V_O with added H near the a-SiO₂/a-InGaZnO₄ interface, 2.2 Å into the a-InGaZnO₄ from interface 2 by r2SCAN meta-GGA (remark: one site in one model; includes a wider rearrangement of the stack; an unsure charge correction; a lower structure may be missing; the passivant doesn't stay bonded at the defect; not checked against measurements) → binding energy (positive if bound) relative to interstitial H 6.0 Å into the amorphous InGaZnO4 (Fermi level at the VBM of amorphous InGaZnO4) 0.51 eV, binding energy (positive if bound) relative to interstitial H 6.0 Å into the amorphous InGaZnO4 (Fermi level at the CBM of amorphous InGaZnO4) 0.51 eV